* CuO (P42/mmc): PBE+U density of states within about 0.2 eV of the Fermi level 0.501 states/eV per atom, mean Fermi velocity 3.398 10⁵ m/s
* In$_6$Se$_5$S (Cm, no. 8): PBE+D3 calculated band gap 0.38 eV
* matlockite-type CaFCl, at 10 GPa: DFT-LDA mean electronic relative permittivity 3.356, long-wavelength refractive index (mean over directions) 1.832, birefringence (extraordinary less ordinary index) -0.035; vs experimental value: CaFCl (rorisite, P4/nmm) at ambient pressure: refractive index 1.635 (at 589 nm, along c)
* ordered W$_{0.5}$Mo$_{0.5}$O$_3$ (P4mm, no. 99), -0.8% uniaxial strain along [100]: GGA-PBE energy relative to the unstrained cell 0.587 meV/atom, uniaxial stress, positive in tension -1.610 GPa